DFT results

We ran LDA on trigonal InSc2N3 (space group P-3m1, no. 164) (remark: doubtful: it includes the strain energy of another functional's geometry) and found that its relative energy vs. the C2/m ordering with 50% heteroatomic pairs is -11.31 meV atom⁻¹. We ran PBE on monoclinic Sc2YN3 (space group C2/m, no. 12) (C2/m site ordering, fraction of unlike pairs = 44%) and found that its relative energy vs. the C2/m ordering with 50% heteroatomic pairs is -7.086 meV atom⁻¹. We ran PET-MAD-S 1.6 (machine-learned potential) on ZrTa2C3 (space group C2/m) and found that its relative energy vs. the C2/m ordering with 50% heteroatomic pairs is -18.17 meV atom⁻¹. When monoclinic Nb4Ta2C3 (space group C2/m, no. 12) (C2/m site ordering, fraction of unlike pairs = 44%) is calculated with r2SCAN (remark: doubtful: it includes the strain energy of another functional's geometry), the relative energy vs. the C2/m ordering with 50% heteroatomic pairs is -0.102 meV atom⁻¹.